r²SCAN+rVV10 predicts that AuSnSe (Pnma) has a plasma frequency of 3.50 eV, a rms Fermi velocity of 6.36 ×10⁵ m/s, a resistivity times mean free path of 28.7 ×10⁻¹⁶ Ω m², a lowest plasma frequency of 2.36 eV, a highest plasma frequency of 4.36 eV and a resistivity times mean free path along best axis of 19.5 ×10⁻¹⁶ Ω m².
r²SCAN shifted to the HSE06 gap+SOC predicts that RbK2Au3Sb2 (R-3m) has a refractive index at long wavelengths of 3.19, an electronic permittivity of 10.2, a refractive index at 589 nm of 4.38, a birefringence at long wavelengths of 0.100, a birefringence at 589 nm of 0.493 and an onset of direct absorption at 1 per μm of 1.24 eV.
r²SCAN+U+rVV10 gives triclinic RbCu₂MoBr₈ (rubidium copper molybdenum bromide) (P1̄) a hole mass (at 2° from a) of 1.9 m_e, a hole mass (at 16° from [01−1]) of 15 m_e and a hole mass (at 6° from [011]) of 28 m_e.
r2SCAN gives orthorhombic Ti-Nb-Zn compound Ti₃NbZn₄ (Pmmm) a theoretical band gap of 0.00 eV.
r2SCAN gives cubic Sc-Rh-Cu-Al compound ScRhCuAl (F4̄3m) an interband ε2 (3 eV) of 13 and an interband ε2 (5 eV) of 13.
r2SCAN predicts that tetragonal Mg-Rh-In compound Mg₂RhIn (I4̄m2) has an interband ε2 (0.5 eV) of 9.0, an interband ε2 (0.75 eV) of 13, an interband ε2 (1 eV) of 15, an interband ε2 (1.25 eV) of 18, an interband ε2 (1.5 eV) of 12 and an interband ε2 (2 eV) of 23.
r2SCAN gives monoclinic LaScTcO₆ (lanthanum scandium technetium oxide) (C2) an electron mass (at 7° from the normal to the ab plane) of 3.9 m_e, an electron mass (at 7° from a) of 5.9 m_e and an electron mass (along b) of 14 m_e.
r2SCAN gives tetragonal Al1 Hf2 Ir2 Ni2 Zn1 (P4̄m2) a resistivity times mean free path along worst axis of 11.6 ×10⁻¹⁶ Ω m².
r²SCAN+rVV10 gives orthorhombic Ba2 O1 S1 (Pnma) an electrons per atom (filled shells, Ba 5p) of 6.0, a band centre from the valence band top (filled shells, Ba 5p) of -11.19 eV, an electrons per atom (filled shells, O 2p) of 5.4, a band centre from the valence band top (filled shells, O 2p) of -0.85 eV, an electrons per atom (filled shells, S 3p) of 5.4 and a band centre from the valence band top (filled shells, S 3p) of -0.75 eV.
r2SCAN gives monoclinic TaVFe₂Sb₂ (tantalum vanadium iron antimonide) (Pm) an effective density of valence states at 300 K of 3.4e+19 per cm³, a distance to the next valence band of its spin of 0.01 eV and a distance to the valence top of the other spin of 0.37 eV.
r2SCAN gives orthorhombic Sc-Pt-Ga compound Sc₂Pt₂Ga (Immm) a wavelength (dip in reflectance) of 410 nm and a reflectance (dip in reflectance) of 38 %.
r2SCAN gives tetragonal CaMn₂Ge₂ (calcium manganese germanide) (I4/mmm) a wavelength (dip in reflectance) of 400 nm and a reflectance (dip in reflectance) of 42 %.